Simulation summary

With PET-MAD-S 1.6 (machine-learned potential), we obtain for O16 Si3 Sn9 [#21] (biaxially strained by +3% in the (001) plane) a volume per atom of 15 A^3/atom.
Calculations on CdMnAsCl [R3m] (-2% biaxial strain in the (10-10) plane) with PET-OMat-S (machine-learned potential) (remark: not the ground state) yield a volume per atom of 27 A^3/atom.